{"compound": "InGaZnO4", "space_group": "P2/m", "system": "Mg on Zn's site next to Zn on Ga's site, Ga and Zn ordered in rows, charge -1, atom: Zn with 5 O at 1.98 to 2.34 Å, part of the defect", "method": "r²SCAN", "ground-state Bader charge of Zn [e]": 1.32, "change in Zn Bader charge relative to the perfect crystal [e]": -0.01}
{"compound": "wurtzite zinc monoxide", "space_group": "P63mc", "system": "F–Mg defect pair (F_O–Mg_Zn), charge state +1", "method": "r²SCAN", "mean Bader charge per atom for 2 Zn atoms lying 3.8 Å from the defect center [e]": 1.27, "mean Bader charge per atom for 2 O atoms lying 3.9 Å from the defect center [e]": -1.27, "mean Bader charge per atom for 2 Zn atoms lying 4.0 Å from the defect center [e]": 1.27}